- C substituting for Si at the coincidence interface of B20 CoSi(001) with Ta-terminated WC-type TaN(0001), substituting on the most compressed Si site, one solute atom per 1.54 nm², matched at 8:21 surface cells, rotated by 0°, TaN strained by -0.5% and -1.5%: r2SCAN meta-GGA (remark: not checked against measurements; an idealized interface, with no sites tried inside the TaN; r2SCAN probably overstates its magnetism; may not be fully relaxed; the host has moments that may be an artifact; the interface was relaxed in a higher electronic state) segregation energy from substitutional solution in the CoSi bulk (negative when the solute is bound) -0.97 eV
- Al_Co substitutional defect at the coincidence-site interface of B20-type CoSi(001) and Ti-terminated TiN(111), solute on the most compressed Co site, one per 1.15 nm², 6:15 cell match, 0° rotation, TiN strain 1.5% and -2.4%: r2SCAN meta-GGA (remark: not checked against measurements; an idealized interface, with no sites tried inside the TiN; r2SCAN probably overstates its magnetism; the host has moments that may be an artifact; the interface was relaxed in a higher electronic state) segregation energy from substitutional solution in the CoSi bulk (negative when the solute is bound) 0.13 eV